1. sodium phosphide NaP5 [P21/m]: r2SCAN+rVV10 ΔHf -0.2 eV per atom
2. LiAsH2 [P-421m]: r2SCAN+rVV10 ΔHf -0.2 eV per atom
3. tantalum vanadium hydride TaVH4 [P3m1]: r²SCAN ΔHf -0.1 eV per atom
4. Zr3Ru3As2P [P-62m]: r²SCAN ΔHf -1.0 eV per atom
5. magnesium rhodium zinc boride Mg2Rh5ZnB2 [P4/mbm]: r²SCAN ΔHf -0.6 eV per atom
6. zirconium copper silicide ZrCuSi [Pnma]: r2SCAN+rVV10 ΔHf -0.7 eV per atom
7. rock-salt KCl [Fm-3m]: r2SCAN+rVV10 ΔHf -2.3 eV per atom; vs experiment: formation enthalpy -104 kcal/mol, or -2.25 eV/atom (rock salt)
8. titanium oxide TiO2 [Pmmn]: r2SCAN+rVV10 ΔHf -3.3 eV per atom; vs experiment: TiO2 (phase not stated): formation enthalpy -939.7 kJ/mol (298.15 K)
9. BaPd2Al5 intermetallic [Immm]: GGA-PBEsol ΔHf -0.6 eV per atom
10. double perovskite La2MgSnO6: r²SCAN ΔHf -3.1 eV per atom
11. CsWO3F [Cmc21]: r²SCAN ΔHf -2.6 eV per atom
12. NaPb2SbTe4 [P2/m]: r2SCAN+rVV10 ΔHf -0.5 eV per atom